{"compound": "bare Ni(111)", "system": "ordered monolayer of the phosphonic acid C6H7O3P (R-PO(OH)2 → RPO3* + H2, R = phenyl), 4.81 molecules per nm², 2 per cell", "method": "r2SCAN+rVV10 on rev-vdW-DF2 geometries", "remark": "not checked against measurements; uncertain by about 0.2 μB", "change in the ferromagnetic slab's spin moment on coating [μB per molecule]": 0.2}